Computed values

GeO2 (germania) (space group P6_422)
functional: RPBE
remark: doubtful: it includes the strain energy of another functional's geometry
formation energy per atom: -1.31 eV atom⁻¹
lab value: GeO2 (phase not stated): formation enthalpy = -580 kJ/mol (298 K)